DFT results

Calculations on the (130) surface of Sr2Au3Ge5 (Ibam) with r2SCAN yield an E$_{surf}$ of 0.7 J m⁻².

Calculations on the (10$\bar{1}$3) surface of Ti$_2$CSb (P6$_3$/mmc, no. 194) with PBEsol yield an electron work function of 4.3 eV.

With r2SCAN, we obtain for SnCsS$_3$ (P$\bar{1}$, no. 2) a V/N of 32 Å3/atom.

Calculations on KGe3As3 (Pnma) with the study of doping limits (r2SCAN, against HSE06's band edges) yield a depth of the n-type pinning level below the bottom of the conduction band of 0.50 eV, a p-type dopability limit above the valence band edge of 0.47 eV and a lower of the two doping limits, each measured into the gap from its band edge of 0.47 eV.